First-principles data

wurtzite GaN (space group P63mc), Si on Ga's site, in the growth that favours it most, with chemical potentials relative to the elements of -1.24 eV for Si and 0 eV for Ga
functional: r2SCAN with HSE06 band edges + a hydrogenic model with r2SCAN's band mass
remark: not checked against measurements
defect formation energy ΔHD,q (q = 0, EF = EV): 1.08 eV

the aqueous cleavage of the Si-O bond of Si(OH)3-OH by F⁻, 3 further explicit waters, etchant at 1 mol/L, associative path
functional: r2SCAN-D4/SMD//B3LYP-D4
remark: this method missed its lab check
Gibbs free energy barrier at 25 °C (largest rise from the reactants or any preceding minimum): 61.9 kJ/mol
log10 of the Eyring rate constant per bond (s⁻¹) at 25 °C and 1 M etchant: 1.9

gaseous CoCp(CO)(SMe2)
functional: ωB97M(2)//PBE0-D3(BJ)
remark: a ground state's spin is unsure
S–T gap (positive when the singlet is lower): 173.4 kJ/mol

clean W(110), O atom (in C5O5W; bonded to C, and to W of the surface) of the adsorbed product of the step W(CO)6 → W(CO)5* + CO*, coverage 0.88 per nm²
functional: RPBE ΔSCF on r2SCAN+rVV10 geometries
remark: its lab check passed, but had no case like this; the product may have lower forms
BE(O 1s) relative to the Fermi edge with single-line experimental calibration: 530.81 eV

Sc(CH3NCH2)(N(CH3)2) adsorbed on Al/Sc-terminated Al3Sc(111)
functional: optB88-vdW//rev-vdW-DF2
remark: the same calculation in rev-vdW-DF2 missed its lab check
energy of formation from Sc(s), CH4(g), NH3(g) and H2(g): 1.30 eV

aqueous conversion of [Bi(C2H6O7P2)(H2O)6]⁺ (dodecahedral, singlet, ligand bound by 2 phosphoryl O, protonated at alcohol O and phosphoryl O ×2) to [Bi(C2H6O7P2)(H2O)4]⁺ (octahedral, singlet, ligand bound by 2 phosphoryl O, protonated at alcohol O and phosphoryl O ×2), balanced by liquid water; ligand, in any protonation state: 1-hydroxyethane-1,1-diphosphonate
functional: r2SCAN-D4/SMD//B3LYP-D4 with no outer waters
remark: not checked against measurements
standard Gibbs free energy change at 25 °C: 0.0 kJ/mol

amorphous HfO2 with 6.7 F/nm², reaction Hf* + 4 F* + 3 HNMe2(g) → Hf vacancy + HfF(NMe2)3(g) + 3 HF(g) at a top Hf atom (originally bonded to 5 F and 1 O), 1.19 nm² cell
functional: r2SCAN+rVV10
remark: this method missed its lab check on which materials etch; one patch of a glass that a learned potential made; the surface is metastable, as it has a lower form
ΔE_overall per atom removed: 7.76 eV

perovskite CaZrO3, (111) film at 0% biaxial strain, space group P21/c
functional: DFT (LDA)
remark: not checked against measurements
calculated VBM–CBM gap: 3.95 eV

Si-N bond breaking by H2O (H3PO4-assisted, aqueous, Si3N4 cluster model Si(NHSiH3)(OH)2-NHSiH3), 3 further explicit waters, etchant at 1 mol/L, associative path
functional: ωB97M-V/SMD//B3LYP-D4
remark: this method missed its lab check; the change with temperature is unreliable; ωB97M-V's Si-N barriers are far below those from measured etch rates
Δ‡G at 80 °C (greatest increase from the reactants or any preceding local minimum, counting those off the path): 63.1 kJ/mol
log10 of the Eyring rate constant per bond (s⁻¹) at 80 °C and 1 M etchant: 3.5
Δ‡G at 160 °C (greatest increase from the reactants or any preceding local minimum, counting those off the path): 81.1 kJ/mol
log10 of the Eyring rate constant per bond (s⁻¹) at 160 °C and 1 M etchant: 3.2

amorphous form of InGaZnO4, In atom (bonded to 6 O; 3.07 Å from the defect) at interstitial H (charge -1; as H on metal; nearest metals Ga at 1.6 Å, In at 2.5 Å, In at 2.8 Å, In at 3.1 Å and Ga at 3.2 Å)
functional: HSE06 on r2SCAN geometries
remark: such values missed their lab check, which had only other elements; a learned potential made the glass; usually not the lowest form at this charge
QCC C_Q for In-115: 194 MHz

Si0.5Ge0.5(100), with OH on each dimer's Si and H on its Ge, on alternate sides of the row, after replacing 3.3 OH per nm² by Cl, removal of one surface atom as GeCl4(g), 1.23 nm² cell
functional: HSE06//r2SCAN+rVV10
remark: not checked against measurements; an upper bound; one random arrangement of the alloy
removal energy at the easiest site found, with any ligands taken from the surface: 7.74 eV

ZrO2:Ca (Pca2₁, 3.12% cation-site substitution, 1.56% of O sites vacant for charge balance), (111) film at +2% biaxial strain, one quasi-random Zr31CaO63 cell, uniform polarization reversal with the polar and spacer layers swapping roles
functional: HSE06 on r2SCAN+rVV10 geometries
calculated VBM–CBM gap (at the transition state): 5.30 eV